Computed values

- interstitial H in amorphous In-W oxide (In:W = 14:1), 156-atom sample no. 4: HSE06 + transition-state theory with r2SCAN prefactors (remark: a learned potential made the glass; the activation energy is too high, to judge by measurements on In-Ga-Zn oxides) lg(D / cm² s⁻¹) at 100 °C for q = +1 -16.0, lg(D / cm² s⁻¹) at 200 °C for q = +1 -13.1, lg(D / cm² s⁻¹) at 300 °C for q = +1 -11.3, lg(D / cm² s⁻¹) at 400 °C for q = +1 -10.0
- H at an interstitial site in low-density amorphous InGaZnO$_{4}$, ρ = 5.24 g cm⁻³, 168-atom cell, configuration 2: HSE06 + transition-state theory with r2SCAN prefactors (remark: a learned potential made the glass; the activation energy is too high, to judge by measurements) lg(D / cm² s⁻¹) at 100 °C for q = +1 -14.7, lg(D / cm² s⁻¹) at 200 °C for q = +1 -12.1, lg(D / cm² s⁻¹) at 300 °C for q = +1 -10.5, lg(D / cm² s⁻¹) at 400 °C for q = +1 -9.3
- hydrogen interstitial (H_i) in a-In-Ga-Zn-O with In:Ga:Zn = 2:1:3, 162-atom cell, configuration 7: HISS + transition-state theory with r2SCAN prefactors (remark: a learned potential made the glass; the activation energy is too high, to judge by measurements) log10 D$_{eff}$ [cm²/s] (T = 100 °C, E$_{F}$ = CBM, trapping at q = -1) -19.9, log10 D$_{eff}$ [cm²/s] (T = 200 °C, E$_{F}$ = CBM, trapping at q = -1) -16.0, log10 D$_{eff}$ [cm²/s] (T = 300 °C, E$_{F}$ = CBM, trapping at q = -1) -13.4, log10 D$_{eff}$ [cm²/s] (T = 400 °C, E$_{F}$ = CBM, trapping at q = -1) -11.6
- interstitial H in amorphous In-Ga-Zn oxide (In:Ga:Zn = 3:1:1), mean over samples: HSE06 + transition-state theory with r2SCAN prefactors (remark: a learned potential made the glass; the activation energy is too high, to judge by measurements) log10 D$_{eff}$ [cm²/s] (T = 100 °C, E$_{F}$ = CBM, trapping at q = -1) -18.0, log10 D$_{eff}$ [cm²/s] (T = 200 °C, E$_{F}$ = CBM, trapping at q = -1) -14.5
- hydrogen interstitial (H_i) in a-In-Ga-Sn-O with In:Ga:Sn = 4:1:1, 155-atom cell, configuration 4: DD-PBE0 + transition-state theory with r2SCAN prefactors (remark: a learned potential made the glass; the activation energy is too high, to judge by measurements on In-Ga-Zn oxides) lg(D / cm² s⁻¹) at 100 °C for q = +1 -21.1, lg(D / cm² s⁻¹) at 200 °C for q = +1 -16.8, lg(D / cm² s⁻¹) at 300 °C for q = +1 -14.0, lg(D / cm² s⁻¹) at 400 °C for q = +1 -12.0
- amorphous Ga$_{2}$O$_{3}$ with an O vacancy, 180-atom cell, configuration 2: HSE06 (relaxed in HSE06) + transition-state theory with r2SCAN prefactors (remark: a learned potential made the glass; not checked against measurements) log10 D$_{eff}$ [cm²/s] (T = 100 °C, E$_{F}$ = CBM, trapping at q = 0) -34.7
- H interstitial in an amorphous Ga-Zn mixed oxide (Ga:Zn = 1:2 by moles of metal), mean of the samples: HISS + transition-state theory with r2SCAN prefactors (remark: a learned potential made the glass; the activation energy is too high, to judge by measurements) lg(D / cm² s⁻¹) at 100 °C for q = +1 -20.4, lg(D / cm² s⁻¹) at 200 °C for q = +1 -16.4, lg(D / cm² s⁻¹) at 300 °C for q = +1 -13.7, lg(D / cm² s⁻¹) at 400 °C for q = +1 -11.9
- interstitial H in amorphous In-Ga oxide (In:Ga = 1:1), 180-atom sample no. 1: HISS + transition-state theory with r2SCAN prefactors (remark: a learned potential made the glass; the activation energy is too high, to judge by measurements) lg(D / cm² s⁻¹) at 100 °C for q = +1 -24.0